Simulation summary

SnGeCSi₅ [P222] by DFT (r2SCAN) => polycrystalline transverse sound velocity 4.068 km/s, Debye temperature (elastic) 503.0 K
LaScCo2GeSi [Imm2] by DFT (PBEsol) => polycrystalline transverse sound velocity 2.286 km/s, Debye temperature (elastic) 291.5 K